Q: What does PET-OMat-S (machine-learned potential) give for BaGe2Si2 (P-3m1, #164)?
A: The bulk modulus is 44 GPa.

Task: estimate the PBEsol result for CdGaSbTe (R3m).
Answer: bulk modulus 46 GPa

Q: What does PBEsol give for intermetallic TiRu2PtAl2 (Cmmm, #65)?
A: The bulk modulus is 223 GPa.

Q: What does PBEsol give for intermetallic RhNiAl2 (Pmma, #51)?
A: The bulk modulus is 191 GPa.